First-principles data

Q: What does r2SCAN+U give for V2SiO4 [#227] (temperature: 600)?
A: The 4-phonon to total scattering rate ratio τ_4ph⁻¹/τ_tot⁻¹ for heat-carrying modes (phonon BTE, r2SCAN+U, 600 K) is 14.3 % and the thermal-conductivity-weighted median phonon mean free path Λ_50 at 600 K (Boltzmann transport, r2SCAN with Hubbard U) is 34.9 nm.

Task: estimate the r2SCAN+U result for Sr3Cr2Si3O12 [#230] (temperature: 600).
Answer: 4-phonon to total scattering rate ratio τ_4ph⁻¹/τ_tot⁻¹ for heat-carrying modes (phonon BTE, r2SCAN+U, 600 K) 5.3 %

Q: What does r2SCAN+U give for MgAlCrO4 (magnesium aluminum chromium oxide) [#74] (temperature: 600)?
A: The 4-phonon to total scattering rate ratio τ_4ph⁻¹/τ_tot⁻¹ for heat-carrying modes (phonon BTE, r2SCAN+U, 600 K) is 4.9 % and the thermal-conductivity-weighted median phonon mean free path Λ_50 at 600 K (Boltzmann transport, r2SCAN with Hubbard U) is 48.2 nm.